Computed values

crystal; case; theory; remark; net reaction energy to the desorbed, separated products [eV]; ΔE_r to the adsorbed product state, prior to desorption [eV]; desorption energy E_des (gaseous product) [eV]
otherwise H-passivated Si(001)-2×1 surface; reaction Cl* + H* → HCl(g) (recombinative desorption) at the two atoms of one dimer (Si-Cl and C-H), surface cell area 2.36 nm²; rev-vdW-DF2//r2SCAN+rVV10; not checked against measurements; 3.00; 2.61; 0.40